amorphous In-Ga-Zn oxide (In:Ga:Zn = 3:1:1), H atom (neighbours Zn at 1.70 Å (which has 4 O), In at 1.85 Å (5 O); nearest O at 2.36 and 2.43 Å) at an O vacancy with one H 2.9 Å away (charge -1; as H on metal; the missing O was bonded to 2 In, 1 Ga and 1 Zn; the metals nearest to the vacant site are In at 1.4 Å, Ga at 1.7 Å, In at 2.5 Å, Zn at 2.5 Å and In at 3.6 Å) by LAK on r2SCAN geometries (remark: such values missed their lab check, which had only other elements; a learned potential made the glass; metals trap two of the electrons, and in HSE06 such forms are almost never as stable as charge +1) -> nuclear quadrupole coupling constant C_Q of ²H 0.083 MHz, asymmetry ηQ of the quadrupole coupling tensor 0.02